{"formula": "Ni3Cu", "sg": "I4/mmm", "case": "neutral B interstitial, 32-atom cell, Ni-rich", "xc": "PBEsol", "ΔEf [eV]": -0.47}
{"formula": "PbCd5S6", "sg": "Pm", "case": "P substituting for S (site 1 of 6), 1 in 12", "xc": "LDA", "remark": "doubtful", "total magnetic moment per cell [μ_B]": 0.000, "maximum local spin moment [μ_B]": 0.000}